{"formula": "Ni2InSb", "sg": "P-6m2", "xc": "r2SCAN", "density [g/cm3]": 8.61, "signed distance to the hull of all other phases (positive above) [meV per atom]": 41, "cohesive energy per atom [eV per atom]": 3.77, "density of states at the Fermi level [per eV per atom]": 0.50}
{"formula": "TaNi", "sg": "Cmcm", "xc": "r²SCAN, from the Fermi surface", "⟨ωp⟩ [eV]": 3.61}